Mo [Im-3m], (001) surface, 6.3 Å film
functional: WC
work function Φ: 3.94 eV
experimental value: work function 4.53 eV (bcc, single crystal, (001) face)

BaSrGaVO6 [F-43m]
functional: DFT-PBEsol
cell volume per atom: 11.8 Å3/atom

orthorhombic MoTaTi2Se8 [Pmm2]
functional: DFT-PBE
DOS near EF (about ±0.4 eV): 0.476 states/eV per atom

trigonal ordered ZnSe0.5Te0.5(11-20) surface [P3m1], t_film = 6.2 Å
functional: DFT-PBEsol
ionisation energy: 5.65 eV